Relaxed structures from a DFT study of these cases:
- a Ga dangling bond (backed by three N) with added SH near the interface of Al2SiO5 on GaN(0001)
- a Ga dangling bond (backed by three N) near the interface of Al2SiO5 on GaN(0001)

They can include metastable forms and reference structures, such as a clean host or a free molecule. Learned potentials proposed many of the starting structures, and made any amorphous part.

A periodic cell (Al30Ga75H4N75O76SSi15, charge +4), relaxed in r2SCAN:
276
Lattice="11.4785 0 0 -0.4415 11.47 0 0.5053 -0.5656 23.5528" pbc="T T T"
N 3.585 0.901 0.027
N 7.239 8.587 0.048
N 0.463 1.645 0.067
N 2.692 3.939 0.075
N 8.068 5.535 0.077
N 10.282 7.822 0.05
N 0.998 10.111 0.051
N 9.383 10.854 0.078
Ga 8.458 0.703 0.505
Ga 5.378 1.47 0.489
Ga 3.626 7.514 0.531
Ga 10.682 2.994 0.632
Ga 7.566 3.718 0.55
Ga 4.49 4.487 0.572
Ga 1.403 5.269 0.608
Ga 9.881 5.98 0.584
Ga 6.703 6.816 0.616
Ga 0.582 8.309 0.649
Ga 5.851 9.827 0.554
Ga 2.817 10.534 0.589
Ga 2.237 2.17 0.679
Ga 8.946 9.066 0.713
Ga -0.331 11.359 0.715
N 8.46 0.679 2.484
N 5.384 1.439 2.473
N 7.583 3.735 2.516
N 4.494 4.494 2.543
N 3.605 7.553 2.529
N 5.836 9.875 2.522
N 2.284 2.185 2.607
N 10.679 2.976 2.584
N 1.415 5.287 2.567
N 9.818 6.032 2.553
N 6.71 6.804 2.574
N 0.552 8.322 2.586
N 8.939 9.092 2.631
N 2.75 10.609 2.554
N -0.354 11.369 2.636
Ga 6.705 0.181 3.163
Ga 3.635 0.917 3.191
Ga 0.52 1.695 3.239
Ga 8.904 2.46 3.163
Ga 5.824 3.216 3.156
Ga 2.736 3.987 3.189
Ga 11.134 4.758 3.205
Ga 8.043 5.513 3.168
Ga 4.938 6.277 3.167
Ga 1.873 7.05 3.227
Ga 10.266 7.803 3.223
Ga 7.149 8.586 3.193
Ga 4.072 9.33 3.173
Ga 0.996 10.104 3.23
Ga 9.342 10.891 3.219
N 6.694 0.195 5.122
N 3.609 0.941 5.149
N 8.902 2.478 5.118
N 5.806 3.24 5.112
N 2.719 3.999 5.148
N 8.026 5.535 5.124
N 4.919 6.296 5.123
N 7.132 8.604 5.145
N 4.048 9.354 5.135
N 0.52 1.71 5.184
N 11.123 4.772 5.151
N 1.845 7.07 5.175
N 10.245 7.839 5.173
N 0.968 10.126 5.179
N 9.341 10.904 5.164
Ga 6.681 6.811 5.75
Ga 11.553 -0.072 5.806
Ga 8.453 0.71 5.777
Ga 5.363 1.467 5.777
Ga 2.288 2.223 5.811
Ga 10.663 2.993 5.775
Ga 7.569 3.75 5.753
Ga 4.48 4.519 5.772
Ga 1.407 5.284 5.796
Ga 9.792 6.048 5.766
Ga 3.614 7.576 5.797
Ga 0.531 8.351 5.823
Ga 8.898 9.116 5.778
Ga 5.801 9.883 5.771
Ga 2.733 10.632 5.808
N 8.459 0.723 7.725
N 5.352 1.48 7.726
N 10.67 3.005 7.722
N 7.564 3.754 7.703
N 4.469 4.526 7.722
N 1.408 5.3 7.745
N 9.796 6.058 7.71
N 6.666 6.811 7.695
N 3.606 7.577 7.746
N 8.885 9.127 7.738
N 5.785 9.893 7.721
N 11.545 -0.062 7.767
N 2.285 2.23 7.781
N 0.527 8.375 7.788
N 2.721 10.637 7.768
Ga 6.687 0.211 8.333
Ga 8.013 5.548 8.291
Ga 10.22 7.844 8.328
Ga 7.096 8.593 8.315
Ga 3.613 0.938 8.41
Ga 0.5 1.73 8.377
Ga 8.911 2.508 8.355
Ga 5.792 3.265 8.36
Ga 2.722 4.031 8.406
Ga 11.126 4.781 8.353
Ga 4.915 6.291 8.394
Ga 1.853 7.073 8.4
Ga 4.036 9.346 8.409
Ga 0.964 10.173 8.433
Ga 9.327 10.918 8.365
N 8.027 5.567 10.214
N 6.685 0.235 10.265
N 0.482 1.738 10.335
N 8.926 2.54 10.315
N 5.78 3.285 10.313
N 11.13 4.799 10.299
N 10.211 7.868 10.298
N 7.07 8.586 10.26
N 3.611 0.926 10.393
N 2.698 4.052 10.382
N 4.904 6.274 10.35
N 1.828 7.097 10.368
N 4.031 9.318 10.358
N 0.947 10.211 10.446
N 9.292 10.937 10.354
Ga 7.561 3.818 10.842
Ga 9.779 6.06 10.823
Ga 0.514 8.387 10.823
Ga 8.82 9.126 10.788
Ga 8.41 0.775 10.91
Ga 5.381 1.485 10.92
Ga 2.263 2.239 10.877
Ga 6.68 6.788 10.892
Ga 5.79 9.905 10.886
Ga 11.478 -0.007 11.013
Ga 10.683 3.048 10.977
Ga 1.369 5.328 11.017
Ga 4.463 4.527 11.06
Ga 3.612 7.545 11.087
Ga 2.778 10.598 11.105
O 5.924 10.275 12.634
O 2.234 2.1 12.734
O 7.554 3.81 12.711
O 9.748 5.798 12.667
O 6.848 6.377 12.664
O 8.338 1.131 12.784
O 5.459 1.767 12.795
O 3.538 7.029 12.838
O 0.194 8.512 12.76
H 10.657 8.693 12.799
O 11.113 0.428 12.876
O 11.121 3.203 12.864
O 4.152 4.106 12.934
O 1.082 5.525 12.919
O 3.109 10.174 12.88
S 8.825 8.82 13.049
Al 7.087 2.242 13.413
Al 0.64 1.838 13.521
Al 8.199 5.32 13.495
Al 3.856 2.139 13.576
Al 10.983 4.856 13.592
Al 9.557 0.35 13.808
O 8.213 10.195 13.802
Al 2.34 6.375 13.856
Si 6.445 10.005 14.091
Al 6.326 6.927 14.272
Si 0.592 8.728 14.353
Si 2.814 10.672 14.376
O 3.446 0.762 14.539
Si 4.345 4.584 14.494
O 1.217 10.175 14.549
O 6.053 8.563 14.631
O 9.314 4.388 14.655
O 8 6.612 14.782
O 5.579 5.477 14.863
O 1.601 7.585 14.939
O 7.227 2.446 15.08
O 4.157 3.077 15.135
O 10.773 8.132 15.137
O 6.605 -0.341 15.174
O 0.799 1.727 15.197
O 3.014 5.321 15.153
O 9.736 0.723 15.437
O 11.335 5.472 15.381
Al 9.081 7.711 15.578
O 3.562 10.209 15.823
Si 9.915 4.878 16.063
Al 0.399 6.967 16.318
O 8.542 9.155 16.3
Al 1.102 0.855 16.604
Si 6.785 2.409 16.582
Al 5.232 11.044 16.64
O 5.418 1.471 16.818
Al 3.762 2.343 16.793
O 9.423 6.297 16.818
Al 9.505 1.071 17.049
Al 2.826 4.996 17.044
O 0.771 10.593 16.979
O 1.786 3.507 17.107
O 10.2 3.665 17.06
O 6.715 3.855 17.245
O 2.759 0.965 17.265
O 1.58 6.232 17.39
Al 2.701 10.627 17.394
O 7.856 1.544 17.537
O 11.308 8.074 17.59
O 4.105 3.853 17.723
O 3.944 6.584 17.719
O 6.556 10.063 17.743
Al 0.26 3.269 17.845
O 6.714 6.769 17.783
Si 8.148 9.604 17.778
O 11.266 1.382 17.887
Si 0.461 9.424 18.098
O 9.437 -0.413 18.174
O 4.267 10.797 18.189
Al 8.387 6.672 18.346
O 2.11 9.088 18.256
Al 2.488 7.347 18.475
Al 5.64 4.066 18.598
Si 5.33 6.88 18.573
O 8.5 8.398 18.789
Al 5.471 10.055 19.227
Al 10.755 0.113 19.302
O 8.888 5.261 19.268
O 4.96 8.288 19.326
O 11.274 10.185 19.314
Al 7.555 1.687 19.403
O 11.393 4.023 19.401
O 9.177 2.49 19.495
O 6.221 2.779 19.639
O 5.411 5.549 19.577
Si 9.764 4.027 19.728
O 7.138 0.018 19.929
O 2.105 6.948 20.063
O 10.675 0.865 20.939
O 5.367 10.011 21.09
O 1.783 -0.39 21.325
O 1.433 2.518 21.291
O 2.344 4.688 21.28
O 9.401 7.268 21.28
O 6.382 7.452 21.339
O 8.059 9.826 21.347
O 7.643 1.889 21.362
O 4.617 2.565 21.415
O 10.043 3.795 21.365
Al 0.459 4.187 21.45
O 2.946 9.009 21.381
Si 6.24 2.885 21.517
O 6.713 4.428 21.508
Al 5.687 5.829 21.489
O 0.32 6.006 21.463
Si 2.418 6.31 21.505
O 4.067 6.636 21.523
Al 4.626 8.404 21.499
O 0.252 8.623 21.454
Si 6.777 10.782 21.477
Al 9.418 2.101 21.57
Al 7.951 8.111 21.703
Al 0.842 0.957 21.765
Al 3.053 3.164 21.772
Si 10.89 7.29 21.84
Si 1.535 9.568 21.824
H 4.037 0.33 22.558
H 8.545 4.965 22.608
H 9.891 10.218 22.611
N 7.185 -0.366 23.259
N 6.311 2.672 23.425
N 2.317 6.493 23.375
N 9.453 1.908 23.456
N 11.692 4.143 23.473
N 5.478 5.694 23.539
N 4.635 8.713 23.492

A periodic cell (Al30Ga75H4N75O76SSi15, charge +2), relaxed in r2SCAN:
276
Lattice="11.4785 0 0 -0.4415 11.47 0 0.5053 -0.5656 23.5528" pbc="T T T"
N 3.597 0.902 0.021
N 10.28 7.823 0.037
N 1 10.113 0.028
N 0.475 1.641 0.055
N 2.703 3.941 0.073
N 8.073 5.532 0.076
N 7.241 8.585 0.062
N 9.388 10.851 0.079
Ga 8.47 0.698 0.523
Ga 5.389 1.475 0.495
Ga 3.639 7.513 0.533
Ga 10.698 2.991 0.637
Ga 7.571 3.719 0.563
Ga 4.506 4.496 0.578
Ga 1.409 5.266 0.599
Ga 9.886 5.975 0.575
Ga 6.702 6.803 0.631
Ga 0.582 8.307 0.633
Ga 5.85 9.814 0.572
Ga 2.821 10.536 0.581
Ga 2.251 2.172 0.676
Ga 8.95 9.059 0.719
Ga -0.324 11.357 0.709
N 8.472 0.672 2.491
N 5.397 1.434 2.475
N 7.594 3.726 2.521
N 4.51 4.485 2.546
N 9.826 6.023 2.545
N 3.615 7.547 2.526
N 5.845 9.868 2.533
N 2.758 10.605 2.548
N 2.296 2.179 2.603
N 10.691 2.969 2.583
N 1.424 5.281 2.557
N 6.721 6.795 2.584
N 0.56 8.318 2.571
N 8.948 9.086 2.634
N -0.344 11.365 2.629
Ga 6.713 0.177 3.161
Ga 3.645 0.913 3.181
Ga 0.53 1.693 3.226
Ga 8.913 2.457 3.162
Ga 5.83 3.217 3.155
Ga 2.747 3.989 3.171
Ga 11.143 4.757 3.191
Ga 8.05 5.512 3.164
Ga 4.942 6.274 3.159
Ga 1.88 7.045 3.207
Ga 10.273 7.796 3.206
Ga 7.156 8.58 3.189
Ga 4.076 9.325 3.162
Ga 1.004 10.1 3.214
Ga 9.352 10.885 3.211
N 6.716 0.18 5.126
N 8.92 2.459 5.123
N 5.828 3.225 5.118
N 2.738 3.992 5.135
N 11.14 4.758 5.142
N 8.043 5.515 5.125
N 4.936 6.283 5.123
N 7.149 8.588 5.147
N 4.064 9.343 5.136
N 3.63 0.928 5.153
N 0.536 1.7 5.177
N 1.863 7.057 5.16
N 10.258 7.821 5.161
N 0.984 10.116 5.173
N 9.357 10.891 5.16
Ga 7.593 3.73 5.746
Ga 9.81 6.027 5.748
Ga 6.702 6.787 5.731
Ga 11.568 -0.082 5.781
Ga 8.476 0.692 5.775
Ga 5.395 1.452 5.761
Ga 2.307 2.218 5.775
Ga 10.681 2.98 5.761
Ga 4.503 4.502 5.75
Ga 1.425 5.269 5.769
Ga 3.633 7.558 5.772
Ga 0.546 8.33 5.785
Ga 8.918 9.099 5.757
Ga 5.824 9.866 5.753
Ga 2.752 10.616 5.786
N 8.481 0.698 7.74
N 5.39 1.461 7.725
N 10.684 2.991 7.717
N 7.59 3.726 7.709
N 4.494 4.505 7.713
N 1.423 5.286 7.726
N 9.812 6.033 7.698
N 6.691 6.785 7.686
N 3.627 7.56 7.739
N 8.91 9.112 7.724
N 5.812 9.876 7.72
N 11.556 -0.068 7.752
N 2.302 2.23 7.756
N 0.541 8.352 7.753
N 2.739 10.622 7.787
Ga 6.713 0.188 8.341
Ga 3.636 0.961 8.333
Ga 0.52 1.725 8.35
Ga 5.817 3.253 8.347
Ga 11.143 4.768 8.337
Ga 8.034 5.523 8.277
Ga 10.237 7.819 8.296
Ga 7.127 8.568 8.285
Ga 8.934 2.485 8.361
Ga 2.74 4.032 8.379
Ga 4.938 6.27 8.366
Ga 1.862 7.06 8.372
Ga 4.076 9.319 8.366
Ga 0.945 10.14 8.364
Ga 9.35 10.894 8.366
N 8.043 5.527 10.211
N 7.094 8.552 10.226
N 6.713 0.2 10.296
N 0.518 1.744 10.302
N 8.956 2.497 10.34
N 5.803 3.262 10.312
N 11.152 4.785 10.293
N 4.924 6.256 10.33
N 1.837 7.089 10.325
N 10.223 7.831 10.25
N 3.637 0.952 10.353
N 2.722 4.058 10.361
N 4.06 9.31 10.39
N 0.935 10.189 10.411
N 9.337 10.891 10.375
Ga 2.751 10.618 10.716
Ga 9.793 6.039 10.808
Ga 8.851 9.066 10.768
Ga 8.458 0.721 10.94
Ga 5.417 1.472 10.911
Ga 2.28 2.262 10.856
Ga 7.59 3.779 10.851
Ga 6.699 6.76 10.857
Ga 0.498 8.35 10.87
Ga 5.851 9.87 10.91
Ga 11.513 0.013 11.023
Ga 10.716 3.037 10.982
Ga 4.484 4.51 11.047
Ga 1.389 5.331 11.006
Ga 3.606 7.499 11.047
O 2.305 2.156 12.714
O 7.566 3.746 12.726
O 9.734 5.771 12.662
O 6.908 6.425 12.651
O 0.322 8.312 12.674
O 6.237 9.991 12.669
O 11.259 0.641 12.806
O 8.396 0.992 12.83
O 5.488 1.669 12.802
O 3.565 6.981 12.789
O 11.159 3.272 12.869
O 4.208 4.059 12.913
O 1.127 5.512 12.919
H 9.641 7.904 13.008
S 8.672 8.853 13.08
Al 7.141 2.14 13.419
Al 0.733 1.959 13.525
Al 8.181 5.297 13.507
O 3.797 9.915 13.53
O 9.592 10.071 13.489
Al 3.89 2.076 13.592
Al 11.011 4.907 13.58
Al 9.759 0.316 13.78
Al 2.352 6.426 13.844
Si 5.404 9.793 14.022
Si 0.521 8.682 14.184
Al 6.286 6.88 14.275
O 1.263 10.112 14.373
O 3.35 0.699 14.504
Si 4.36 4.544 14.468
Si 2.816 10.602 14.615
O 9.256 4.399 14.684
O 5.565 8.342 14.681
O 5.678 5.333 14.798
O 7.98 6.669 14.77
O 1.565 7.603 14.925
O 7.162 2.34 15.088
O 4.088 3.053 15.132
O 3.086 5.377 15.136
O 10.724 8.112 15.069
O 5.773 10.92 15.113
O 0.827 1.801 15.211
O 9.753 0.744 15.42
O 11.31 5.49 15.364
Al 9.049 7.75 15.612
Si 9.894 4.905 16.06
O 3.407 10.259 16.117
O 8.471 9.224 16.246
Al 0.396 7.017 16.257
Al 1.041 0.849 16.586
Si 6.709 2.394 16.587
Al 5.572 -0.401 16.724
O 5.32 1.498 16.842
Al 3.63 2.436 16.848
O 9.387 6.314 16.817
O 0.723 10.599 16.945
Al 9.46 1.115 17.022
O 10.222 3.686 17.035
Al 2.867 5.101 17.037
O 1.845 3.562 17.089
O 6.704 3.855 17.217
O 2.657 1.03 17.367
O 1.569 6.291 17.361
O 7.788 1.521 17.52
O 11.258 8.099 17.534
Al 2.632 10.73 17.645
O 4.122 3.934 17.719
O 3.917 6.642 17.743
Si 8.095 9.652 17.737
O 6.5 10.117 17.748
Al 0.291 3.294 17.803
O 6.695 6.766 17.79
O 11.244 1.408 17.859
O 9.392 -0.373 18.143
Si 0.381 9.448 18.074
Al 8.371 6.683 18.359
O 2.016 9.141 18.363
O 4.232 10.903 18.362
Al 2.439 7.392 18.502
Al 5.661 4.102 18.597
Si 5.318 6.91 18.595
O 8.472 8.432 18.724
O 8.9 5.255 19.248
Al 10.698 0.168 19.284
O 4.97 8.331 19.32
Al 5.474 10.092 19.284
O 11.184 10.217 19.279
Al 7.551 1.7 19.406
O 9.184 2.481 19.402
O 11.405 4.015 19.364
O 6.223 2.798 19.621
O 5.402 5.574 19.583
Si 9.777 4.006 19.69
O 7.159 0.03 19.964
O 2.071 6.927 20.067
O 10.663 0.886 20.934
O 5.376 10.028 21.128
O 1.753 -0.4 21.282
O 7.666 1.94 21.341
O 1.443 2.52 21.28
O 10.046 3.766 21.327
O 2.343 4.696 21.286
O 9.383 7.293 21.258
O 6.378 7.471 21.338
O 4.626 2.587 21.402
O 0.246 5.978 21.439
O 0.251 8.61 21.431
O 2.946 9.034 21.353
O 8.069 9.823 21.352
Si 6.248 2.913 21.534
Al 0.456 4.191 21.465
O 6.719 4.452 21.494
Al 5.686 5.851 21.536
Si 2.448 6.318 21.502
O 4.073 6.666 21.503
Al 4.62 8.429 21.539
Si 6.795 10.781 21.511
Al 9.424 2.1 21.613
Al 7.941 8.114 21.735
Al 0.844 0.96 21.757
Al 3.06 3.174 21.78
Si 10.873 7.284 21.828
Si 1.529 9.564 21.806
H 4.055 0.337 22.553
H 8.528 4.965 22.608
H 9.89 10.213 22.612
N 7.201 -0.36 23.272
N 6.32 2.672 23.418
N 2.318 6.496 23.356
N 9.461 1.905 23.475
N 11.695 4.138 23.465
N 5.482 5.695 23.531
N 4.637 8.716 23.498

A periodic cell (Al30Ga75H4N75O76SSi15, charge +2), relaxed in r2SCAN:
276
Lattice="11.4785 0 0 -0.4415 11.47 0 0.5053 -0.5656 23.5528" pbc="T T T"
N 3.59 0.91 0.029
N 10.28 7.824 0.049
N 0.997 10.116 0.042
N 0.472 1.647 0.073
N 2.705 3.949 0.085
N 8.073 5.537 0.086
N 7.24 8.592 0.066
N 9.384 10.854 0.087
Ga 8.459 0.698 0.525
Ga 5.385 1.479 0.495
Ga 3.638 7.52 0.543
Ga 7.572 3.725 0.573
Ga 4.508 4.502 0.587
Ga 1.409 5.273 0.611
Ga 9.884 5.98 0.592
Ga 6.702 6.811 0.641
Ga 0.582 8.31 0.645
Ga 5.849 9.822 0.574
Ga 2.816 10.543 0.594
Ga 2.248 2.18 0.691
Ga 10.696 2.997 0.653
Ga 8.948 9.062 0.73
Ga -0.328 11.362 0.723
N 8.462 0.681 2.497
N 5.389 1.444 2.477
N 7.588 3.739 2.533
N 3.608 7.556 2.534
N 5.839 9.879 2.536
N 2.288 2.19 2.616
N 10.684 2.979 2.599
N 4.503 4.495 2.556
N 1.418 5.29 2.57
N 9.82 6.033 2.561
N 6.715 6.807 2.594
N 0.553 8.326 2.582
N 8.943 9.095 2.646
N 2.75 10.615 2.556
N -0.352 11.374 2.641
Ga 6.703 0.188 3.169
Ga 3.637 0.923 3.191
Ga 0.523 1.7 3.244
Ga 8.905 2.467 3.172
Ga 5.822 3.225 3.165
Ga 2.739 3.997 3.187
Ga 11.136 4.768 3.209
Ga 8.043 5.526 3.18
Ga 4.936 6.285 3.171
Ga 1.872 7.056 3.222
Ga 10.269 7.808 3.224
Ga 7.149 8.593 3.202
Ga 4.068 9.336 3.172
Ga 0.996 10.107 3.228
Ga 9.344 10.895 3.224
N 6.7 0.196 5.134
N 8.908 2.479 5.134
N 5.815 3.237 5.13
N 8.033 5.536 5.146
N 4.927 6.298 5.137
N 4.051 9.357 5.141
N 3.615 0.941 5.156
N 0.524 1.71 5.194
N 2.724 4.001 5.153
N 11.128 4.774 5.162
N 1.848 7.072 5.176
N 10.252 7.838 5.179
N 7.139 8.605 5.162
N 0.971 10.125 5.182
N 9.347 10.907 5.174
Ga 11.562 -0.075 5.806
Ga 8.46 0.709 5.78
Ga 5.372 1.464 5.776
Ga 2.296 2.222 5.8
Ga 10.672 2.993 5.776
Ga 7.578 3.749 5.754
Ga 4.489 4.516 5.76
Ga 1.414 5.284 5.788
Ga 9.802 6.048 5.77
Ga 6.689 6.809 5.751
Ga 3.618 7.576 5.783
Ga 0.537 8.349 5.82
Ga 8.911 9.114 5.772
Ga 5.806 9.883 5.767
Ga 2.736 10.63 5.802
N 8.459 0.729 7.742
N 5.354 1.477 7.738
N 10.672 3.009 7.737
N 7.569 3.759 7.722
N 4.473 4.521 7.724
N 1.409 5.302 7.746
N 9.802 6.063 7.728
N 6.674 6.819 7.72
N 3.606 7.579 7.742
N 8.903 9.134 7.74
N 5.788 9.899 7.73
N 11.55 -0.063 7.776
N 2.285 2.227 7.782
N 0.53 8.375 7.792
N 2.716 10.634 7.775
Ga 6.687 0.214 8.338
Ga 5.793 3.264 8.348
Ga 8.025 5.553 8.286
Ga 10.23 7.852 8.341
Ga 7.119 8.619 8.293
Ga 3.608 0.936 8.399
Ga 0.5 1.728 8.372
Ga 8.914 2.515 8.357
Ga 2.717 4.029 8.383
Ga 11.13 4.789 8.354
Ga 4.903 6.292 8.36
Ga 1.853 7.079 8.398
Ga 4.033 9.348 8.397
Ga 0.959 10.164 8.447
Ga 9.332 10.926 8.364
N 8.028 5.582 10.241
N 6.683 0.237 10.292
N 0.474 1.738 10.341
N 8.923 2.561 10.338
N 5.785 3.281 10.316
N 11.133 4.81 10.317
N 4.897 6.265 10.346
N 10.213 7.87 10.315
N 7.105 8.619 10.254
N 3.602 0.924 10.39
N 2.691 4.042 10.364
N 1.84 7.096 10.354
N 4.031 9.318 10.353
N 9.289 10.956 10.359
N 0.934 10.207 10.468
Ga 6.657 6.821 10.735
Ga 7.557 3.83 10.839
Ga 9.792 6.074 10.849
Ga 8.859 9.143 10.824
Ga 8.411 0.79 10.915
Ga 5.364 1.483 10.911
Ga 2.255 2.234 10.865
Ga 0.511 8.376 10.918
Ga 5.787 9.904 10.87
Ga 11.473 -0.008 11.03
Ga 10.692 3.055 10.979
Ga 4.447 4.508 11.022
Ga 1.388 5.338 11.002
Ga 3.604 7.552 11.084
Ga 2.765 10.592 11.101
O 6.947 6.772 12.647
O 5.926 10.07 12.646
O 2.212 2.094 12.727
O 7.454 3.911 12.735
O 9.757 5.749 12.706
H 7.62 7.504 12.724
O 0.481 8.226 12.731
O 8.301 1.195 12.795
O 5.425 1.755 12.8
O 3.623 7.034 12.846
O 11.064 0.477 12.887
O 11.12 3.214 12.878
O 4.131 4.089 12.895
O 1.169 5.472 12.929
O 3.151 10.231 12.878
S 9.075 9.015 13.119
Al 7.03 2.283 13.41
Al 0.625 1.841 13.527
Al 3.817 2.114 13.58
Al 11.072 4.865 13.588
Al 8.284 5.239 13.608
Al 9.517 0.415 13.839
Al 2.361 6.454 13.838
O 8.169 10.261 13.822
Si 6.442 9.994 14.121
Si 0.593 8.664 14.234
Si 4.333 4.574 14.438
Al 6.318 6.953 14.411
Si 2.76 10.669 14.368
O 1.171 10.148 14.479
O 3.365 0.765 14.563
O 9.325 4.329 14.728
O 5.65 5.408 14.707
O 8.022 6.617 14.766
O 6.101 8.581 14.79
O 1.652 7.61 14.989
O 6.544 -0.303 15.132
O 7.168 2.486 15.073
O 4.117 3.091 15.116
O 3.083 5.386 15.141
O 10.82 8.053 15.122
O 0.781 1.737 15.208
O 11.375 5.447 15.378
O 9.7 0.8 15.467
Al 9.138 7.72 15.568
O 3.53 10.211 15.81
Si 9.974 4.864 16.092
Al 0.457 6.986 16.292
O 8.592 9.171 16.282
Al 5.654 -0.383 16.628
Al 1.084 0.806 16.579
Si 6.739 2.428 16.582
O 5.363 1.505 16.804
Al 3.672 2.389 16.807
O 9.436 6.281 16.803
O 0.77 10.553 16.944
Al 2.887 5.041 17.033
Al 9.498 1.158 17.09
O 1.872 3.494 17.07
O 10.272 3.638 17.067
O 6.716 3.879 17.239
O 2.728 0.953 17.278
O 1.6 6.217 17.393
Al 2.698 10.618 17.39
O 7.803 1.54 17.517
O 11.318 8.048 17.59
O 4.132 3.884 17.724
O 3.961 6.597 17.708
O 6.737 6.761 17.746
O 6.576 10.098 17.712
Al 0.344 3.244 17.838
Si 8.166 9.632 17.753
O 11.31 1.374 17.887
Si 0.46 9.406 18.086
O 9.441 -0.378 18.169
O 4.272 10.805 18.174
Al 8.411 6.67 18.343
O 2.112 9.084 18.259
Al 2.493 7.343 18.492
Al 5.659 4.084 18.612
Si 5.359 6.893 18.56
O 8.508 8.409 18.75
O 8.938 5.244 19.236
Al 5.49 10.067 19.211
Al 10.764 0.123 19.304
O 4.998 8.312 19.263
O 11.265 10.182 19.287
Al 7.565 1.7 19.407
O 9.209 2.469 19.379
O 11.439 3.996 19.38
O 6.231 2.787 19.63
O 5.438 5.576 19.569
Si 9.804 3.99 19.685
O 7.142 0.033 19.937
O 2.08 6.93 20.061
O 10.681 0.872 20.942
O 5.362 10.019 21.075
O 1.759 -0.397 21.309
O 7.682 1.938 21.335
O 1.453 2.522 21.296
O 10.055 3.751 21.324
O 2.348 4.7 21.292
O 9.382 7.289 21.274
O 6.374 7.482 21.342
O 8.057 9.827 21.337
O 4.632 2.598 21.407
O 0.252 5.981 21.444
O 0.248 8.611 21.448
O 2.939 9.022 21.36
Si 6.257 2.914 21.538
Al 0.464 4.192 21.476
O 6.724 4.456 21.495
Al 5.693 5.857 21.542
Si 2.45 6.324 21.503
O 4.078 6.666 21.496
Si 6.774 10.778 21.484
Al 9.437 2.087 21.625
Al 4.617 8.433 21.551
Al 7.941 8.12 21.737
Al 0.855 0.965 21.778
Al 3.067 3.181 21.793
Si 10.872 7.282 21.84
Si 1.527 9.564 21.821
H 4.041 0.343 22.561
H 8.53 4.972 22.618
H 9.891 10.215 22.62
N 7.187 -0.359 23.253
N 6.325 2.676 23.42
N 2.32 6.502 23.36
N 9.461 1.906 23.485
N 11.694 4.143 23.476
N 5.483 5.702 23.536
N 4.634 8.725 23.501
